DFT results

| Crystal | Case | Theory | Remark | Segregation energy from its most stable site in bulk Ir (negative if bound) (mean per solute atom) [eV] |
|---|---|---|---|---|
| O-decorated asymmetric Σ75 (3 -4 0)/(2 -11 10) GB (52.2°) in fcc Ir | minimum-energy arrangement found, solute density 3.61 atoms nm⁻² | GGA-PBEsol | not checked against measurements; the solute changed the boundary's structure | -2.50 |